## diamond-cubic Ge, pair made of a substitutional As dopant and a substitutional Ga dopant (AsGe–GaGe), at the measured lattice, charge 0
r²SCAN results
remark: such values missed their lab check; one k-point can split like atoms by about 0.3 eV
Ge 2p ΔBE (initial state, defective minus perfect crystal, 3-atom average at 3.0 Å from the defect center): -0.33 eV
Ge 2p ΔBE (initial state, defective minus perfect crystal, 3-atom average at 3.1 Å from the defect center): 0.35 eV
Ge 2p ΔBE (initial state, defective minus perfect crystal, 5-atom average at 4.2 Å from the defect center): 0.06 eV
Ge 2p ΔBE (initial state, defective minus perfect crystal, 3-atom average at 5.0 Å from the defect center): -0.07 eV